Computed values

In-Ga-Zn oxide (amorphous, 2:1:2 metal atomic ratio), O atom (bonded to 3 In and 1 Ga; 3.11 Å from the defect) at an O vacancy (charge +2; the missing O was bonded to 2 In and 1 Ga; nearest metals Ga at 2.0 Å, In at 2.2 Å, In at 2.5 Å, Ga at 3.3 Å and Zn at 3.6 Å)
functional: DFT-r2SCAN
remark: such values missed their lab check; a learned potential made the glass; includes a lasting rearrangement of the glass
oxygen-17 quadrupolar coupling C_Q: 2.17 MHz
ηQ: 0.29

In-Ga-Zn oxide (amorphous, 5:1:6 metal atomic ratio), O atom (bonded to 1 In and 3 Zn; 3.17 Å from the defect) at interstitial H (charge -1; as H on metal; nearest metals Zn at 1.7 Å, Zn at 1.9 Å, In at 2.3 Å, Zn at 2.5 Å and Zn at 3.1 Å)
functional: DFT-r2SCAN
remark: not checked against measurements; a learned potential made the glass; usually not the lowest form at this charge; includes a lasting rearrangement of the glass; without the cell's charged background, about 0.2 eV higher per unit of positive charge; with the core hole its sign may differ
ΔEB(O 1s, initial state) with respect to the pristine-film O average: 0.02 eV
initial-state O 1s core-level shift (CLS) from the same atom's binding energy in the pristine structure: -0.10 eV

hexagonal La₂O₃ (space group P3̄m1), native O interstitial, spin state with total moment 1 μB for defect charge +1 and 0 μB for defect charge 0
functional: HISS
remark: one charge is never the lowest (negative U); the carrier changes its orbital on the way; the host also self-traps holes; from an extrapolated curve; such barriers missed their lab check, and real ones can be far lower
classical thermal barrier for hole capture from the 1D configuration-coordinate model, starting charge state 0: 0.03 eV

amorphous HfO₂ with 6.7 OH groups/nm², O atom (bonded to H and C, and to Hf of the surface) of intact adsorbed tBuOH, at a coverage of 0.84/nm²
functional: r2SCAN ΔSCF on r2SCAN+rVV10 geometries
remark: not checked against measurements; one small patch, and a learned potential made the glass
core-level O 1s binding-energy shift (relative to O bonded to H and C in gaseous tBuOH): -0.30 eV
initial-state part of the O 1s shift (relative to O bonded to H and C in gaseous tBuOH): 1.30 eV
final-state (screening) part of the O 1s shift (relative to O bonded to H and C in gaseous tBuOH): -1.60 eV

isolated Nb adatom on Ir(100)
functional: RPBE
remark: the same calculation in r2SCAN+rVV10 missed its lab check on metal adatoms
adatom adsorption energy, E_ads = E(slab+atom) − E(slab) − E(atom): -7.515 eV

borosilicate glass with an atomic ratio B:Si = 4:15 (modeled as Si₃₀B₈O₇₂), reaction B-O + HCl → B-Cl + H-O of one molecule with one B-O bond, B–O scission at a site chosen as representative, 1.36 Å bond, target B bound to 3 O, leaving-group O shared by 1 B and 1 Si with a bridging angle of 149°
functional: PBE0-D3(BJ) on r2SCAN+rVV10 geometries
remark: the glass is a bond-switching model; the attacked bond doesn't fully break
calculated gamma-point energy gap of the simulation cell at the TS geometry: 7.18 eV
calculated Eg (supercell, Γ, product state): 7.34 eV

gaseous GaMe(PH3), name: methyl(phosphine)gallium
functional: binary-encounter-Bethe (BEB) theory on G0W0 levels//ωB97X-D3(BJ)
remark: not checked against measurements
total ionisation cross section σ_ion for 50 eV electrons: 12.3 Å²
total ionisation cross section σ_ion for 70 eV electrons: 12.5 Å²
total ionisation cross section σ_ion for 100 eV electrons: 11.8 Å²
total ionisation cross section σ_ion for 200 eV electrons: 9.07 Å²
total ionisation cross section σ_ion for 500 eV electrons: 5.36 Å²
total ionisation cross section σ_ion for 1000 eV electrons: 3.31 Å²

bixbyite In2O3 (space group Ia-3), Hf on In's site next to Mg on In's site, charge +1, spin 1/2, on the In site with 6 O at a mean 2.18 Å and the In site with 6 O at a mean 2.19 Å, about C1 symmetry, nucleus: O with 4 In at 2.13 to 2.32 Å, 2.66 Å from the atom with the most spin
functional: PBEsol on HSE06 geometries
a_iso(¹⁷O): -10.0 MHz
anisotropic part b of the ¹⁷O hyperfine interaction (A∥ = a_iso + 2b): -27.2 MHz
¹⁷O quadrupolar coupling constant CQ: -2.14 MHz
atomic spin population (Voronoi partitioning): 0.172 electrons

free-standing (001) slab of monoclinic (P21/c) Hf₀.₅Zr₀.₅O₂ with 6 cation layers, Hf and Zr in alternate planes, 2×1 cell, bare, doped with 1 Ta for Hf and 1 N for O per 53 Å² cell, dopants in the outermost cation layer at the face with the lower vacuum level before doping
functional: r2SCAN+rVV10
remark: not checked against measurements
E_sol relative to monoclinic TaON (taken up) and monoclinic HfO₂ (given off): -0.134 eV per Ta
change in the vacuum-level step ΔE_vac due to doping (high-E_vac minus low-E_vac surface, labeled before doping): 0.39 eV

reactant complex of the gas-phase silylation Ru(CH2CHCH2)2(cod) + Si2H6 → Ru(CH2CHCH2)(SiH3)(cod) + SiH3CH2CHCH2, singlet; cod: 1,5-cyclooctadiene
functional: ωB97X-D3(BJ)
distance between the Si and C atoms that become bonded in the reaction: 2.56 angstrom
Si-C Mayer bond order (bond formed by the reaction): 0.20

amorphous SiO2 with 4.1 F per nm², etch step (*O)2SiF2 + CHF3(g) → (*O)SiF3 + *OCHF2 (CHF3 breaking the Si-O back bond; once the site has reacted with 1 HF), at the Si that starts bonded to F at 1.56, F at 1.57, O at 1.60 and O at 1.60 Å, whose 1.60 Å bond breaks, 1.45 nm² cell
functional: transition-state theory on HSE06-D3(BJ)//r2SCAN+rVV10
remark: r2SCAN+rVV10 missed its lab check on barriers; one patch of a glass that a learned potential made; one site of one small amorphous model; the surface is metastable, as it has a lower form
log base 10 of the number of barrier crossings per second per open site from the gas at 25 °C and 1 Torr: -41.0
log base 10 of the number of barrier crossings per second per open site from the gas at 250 °C and 1 Torr: -22.9
log base 10 of the number of barrier crossings per second per open site from the gas at 600 °C and 1 Torr: -12.9
log base 10 of the per-second reaction rate constant of the adsorbed species at 25 °C: -33.7
log base 10 of the per-second reaction rate constant of the adsorbed species at 250 °C: -14.1
log base 10 of the per-second reaction rate constant of the adsorbed species at 600 °C: -3.6

clean Si(001)-(2×1) surface, band of the Si-Ge stretch of GeH3 bonded to Si (mixed with the motion of the slab's own bonds; one mode per cell) at the reacting site after the step GeH4(g) → GeH3* + H* (at the two atoms of one dimer (bare Si and bare Sn)), 2.4 nm² per periodic cell
functional: rev-vdW-DF2
remark: not checked against measurements; the product may have lower forms; less sure, as it couples to atoms that were held
IR band intensity per simulation cell (electric field along the surface normal): 0.6 km/mol